r²SCAN on HSE06 geometries run on monoclinic HfO2, silicon-niobium pair (Si_Hf–Nb_Hf), charge -2, spin 1/2, about C1 symmetry, nucleus: Nb with 7 O at 2.09 to 2.30 Å, part of the defect and with the most spin (remark: transition-metal guests' couplings missed their lab check; may be spin-contaminated; much of the isotropic part may be the PAW potential's error; the PAW potential put a test molecule's isotropic part far off; the orbital term is left out, and may be large; in a test radical the isotropic part was over 25% off the all-electron value) finished: isotropic ⁹³Nb hyperfine coupling a = -503 MHz